* Cd2Hg2Zn4P4Br3Cl [Fmm2]: DFT (LDA) hole effective mass (harmonic mean over directions) 0.623 m0
* ZnMgO2 [R-3m, rhombohedral], (11-20) slab, d_slab = 4.5 Å: HSE06@PBE electron affinity χ 3.73 eV